Crystal  Space group  Method  Result
Sn4S3Te  #38  DFT-r2SCAN  density ρ 5.342 g/cc; mean distance to the closest neighbouring atom 2.803 Å; unit cell dimension a 4.167 Å; cell length b 11.96 Å; c-axis lattice parameter 8.713 Å; average distance from the Sn site to its 6 nearest neighbors 3.019 Å
USb2  Pnma  HSE12  net magnetization 0.69 Bohr magnetons per atom
ZnCoSr2O2Te2  #156  MACE-MPA-0 (machine-learned potential)  lowest q = 0 optical phonon frequency ν_opt (minus sign if imaginary) 41.01 1/cm
Ga2CdAu  #63  PET-OMat-S (machine-learned potential)  bulk modulus K 59 GPa